According to WC, AgScS2 in I-42d, No. 122 has a calculated bandgap energy of 1.76 eV.
According to HSE06, HfSiC2 in Pmc21 has a calculated bandgap energy of 1.03 eV.
At the HSE06 level, MgCdTe2 in P-3m1, No. 164 (3 + 3 superlattice) (remark: doubtful) shows a calculated bandgap energy of 0.27 eV.
According to B3LYP, In2NbVO8 in Amm2 (1 + 1 superlattice) has a calculated bandgap energy of 5.02 eV.
According to HISS+SOC, La2Pd4Sb2AsP in P-4m2, No. 115 (1 + 1 superlattice) has a calculated bandgap energy of 0.00 eV.
At the PBEsol+DMFT level, NbNi in Pmma, No. 51 shows a calculated bandgap energy of 0.00 eV.
At the HSE06 level, RbKCu2C4 in P-4m2 (1 + 1 superlattice) shows a calculated bandgap energy of 3.28 eV.
According to HSE06, LaGdTa2O8 in P-1, No. 2 (2 + 2 superlattice) has a calculated bandgap energy of 5.50 eV.
According to HSE06, Y3ZnN in P4/mmm, No. 123 has a calculated bandgap energy of 0.00 eV.
At the HSE06 level, MgPtGa in P63/mmc, No. 194 shows a calculated bandgap energy of 0.00 eV.
At the HSE06 level, FeCo2Ir2ZnGa2 in P4mm, No. 99 (1 + 1 superlattice) shows a calculated bandgap energy of 0.00 eV.
According to TASK, ReSTe in F-43m, No. 216 has a calculated bandgap energy of 0.40 eV.
According to PBEsol, NbAsP in Cm has a calculated bandgap energy of 0.00 eV.
According to r2SCAN, Sc4Os3Ru3Co2 in R-3m, No. 166 (2 + 2 superlattice) has a calculated bandgap energy of 0.00 eV.
At the r2SCAN+rVV10 level, a freestanding sheet of NbS2H (two layers, parallel, S over H) shows a calculated bandgap energy of 2.16 eV.
At the r2SCAN level, CrB-type YSi in Cmcm shows a calculated bandgap energy of 0.00 eV. As measured, it has a band gap of 0 eV (metallic, no gap).